According to r2SCAN meta-GGA, GaAl₂P₂As in Cm, no. 8 (+3% biaxial strain in the (001) plane, other dimensions held) has a calculated E_gap of 1.64 eV.